Calculations on a (101)-oriented Rb<sub>2</sub>OsO<sub>2</sub>F<sub>4</sub> surface in I4/mmm, no. 139 with r2SCAN+rVV10 yield an ionization energy of 5.28 eV.
Calculations on a (201)-oriented P<sub>2</sub>TeSe<sub>2</sub> surface in C2/m, no. 12 with r2SCAN+rVV10 yield an ionization energy of 4.89 eV.
With r2SCAN meta-GGA, we obtain for a (010)-oriented Ba<sub>2</sub>YAlTe<sub>5</sub> surface in Cmc2<sub>1</sub>, no. 36 an ionization energy of 5.05 eV.
Calculations on a (10-10)-oriented Fe-langasite Sr<sub>3</sub>Fe<sub>3</sub>SbSi<sub>2</sub>O<sub>14</sub> surface with r2SCAN+U+rVV10 yield an ionization energy of 6.05 eV.
With r2SCAN meta-GGA, we obtain for a (011)-oriented Zn(IO<sub>3</sub>)<sub>2</sub>·H<sub>2</sub>O surface in P2<sub>1</sub>/c, no. 14 an ionization energy of 6.86 eV.
With r2SCAN meta-GGA, we obtain for a (01-12)-oriented LaAgO<sub>2</sub> surface in R-3m, no. 166 an ionization energy of 4.80 eV.
Calculations on the (001) surface plane of MoO(PO<sub>4</sub>) in P4/n, no. 85 with r2SCAN+rVV10 yield an ionization energy of 6.35 eV.
With r2SCAN meta-GGA, we obtain for a (010)-oriented CaBeO<sub>2</sub> surface in P2<sub>1</sub>2<sub>1</sub>2<sub>1</sub>, no. 19 an ionization energy of 5.26 eV.
Calculations on a (0001)-oriented AlSbO<sub>3</sub> surface in R-3, no. 148 with r2SCAN+rVV10 yield an ionization energy of 5.40 eV.
Calculations on a (100)-oriented SnSe<sub>5</sub> surface in C2/m, no. 12 with r2SCAN meta-GGA yield an ionization energy of 6.07 eV.
With r2SCAN+rVV10, we obtain for a (101)-oriented α-AgSbS<sub>2</sub> surface in C2/c, no. 15 an ionization energy of 5.17 eV.
With r2SCAN meta-GGA, we obtain for the (103) surface of Gd2CuO4 in I4/mmm an ionization energy of 5.36 eV.
With r2SCAN+rVV10, we obtain for the (100) surface of Sb4O5Br2 in P21/c an ionization energy of 6.83 eV.
With r2SCAN meta-GGA, we obtain for a (11-20)-oriented hexagonal YGaO<sub>3</sub> surface in P6<sub>3</sub>cm, no. 185 an ionization energy of 6.09 eV.
With r2SCAN+rVV10, we obtain for the (100) surface of As2Se2S in C2/m an ionization energy of 5.36 eV.
Calculations on a (011)-oriented S<sub>2</sub>N<sub>2</sub> surface in P2<sub>1</sub>/c, no. 14 with r2SCAN+rVV10 yield an ionization energy of 6.63 eV.
With r2SCAN meta-GGA, we obtain for a (112)-oriented CuAu-ordered GaSb<sub>0.5</sub>As<sub>0.5</sub> surface an ionization energy of 4.85 eV.
Calculations on a (11-20)-oriented CdAlAsS surface in R3m, no. 160 with r2SCAN meta-GGA yield an ionization energy of 5.80 eV.
Calculations on the (111) surface of antifluorite Rb2S in Fm-3m with r2SCAN meta-GGA yield an ionization energy of 3.02 eV.
With r2SCAN+rVV10, we obtain for the (010) surface of AgCdGaTe3 in Cc an ionization energy of 5.08 eV.
With r2SCAN+rVV10, we obtain for a (31-1)-oriented KInO surface in C2/m, no. 12 an ionization energy of 3.03 eV.
Calculations on a (110)-oriented Mg<sub>3</sub>Ti<sub>2</sub>O<sub>7</sub> surface in Cmc2<sub>1</sub>, no. 36 with r2SCAN meta-GGA yield an ionization energy of 6.73 eV.
Calculations on a (111)-oriented RbCu<sub>3</sub>Se<sub>2</sub> surface in C2/m, no. 12 with r2SCAN meta-GGA yield an ionization energy of 3.69 eV.
Calculations on a (11-1)-oriented Cs<sub>3</sub>BAs<sub>2</sub> surface in C2/c, no. 15 with r2SCAN meta-GGA yield an ionization energy of 2.78 eV.
Calculations on a (0001)-oriented Ge<sub>4</sub>As<sub>2</sub>Te<sub>7</sub> surface in R-3m, no. 166 with r2SCAN+D4 yield an ionization energy of 4.43 eV.
With r2SCAN meta-GGA, we obtain for a (0001)-oriented AlGeSe surface in R-3m, no. 166 an ionization energy of 4.56 eV.
Calculations on a (10-10)-oriented WZ InP surface with r2SCAN+rVV10 yield an ionization energy of 5.35 eV. Experimentally, InP (F-43m) has an ionisation energy of 5.75 eV.
Calculations on the (100) surface of Sn2Sb2Se5 in Pnma with r2SCAN meta-GGA yield an ionization energy of 5.16 eV.
With r2SCAN+rVV10, we obtain for the (010) surface of BaSn3S4 in P21/c an ionization energy of 4.14 eV.
Calculations on a (01-1)-oriented Au<sub>2</sub>SnF<sub>8</sub> surface in P-1, no. 2 with r2SCAN+rVV10 yield an ionization energy of 9.18 eV.
With r2SCAN meta-GGA, we obtain for a (0001)-oriented corundum-type Mg<sub>4</sub>Ta<sub>2</sub>O<sub>9</sub> surface an ionization energy of 5.66 eV.
With r2SCAN meta-GGA, we obtain for the (001) surface of Ra2IrO5 in Pnma an ionization energy of 3.14 eV.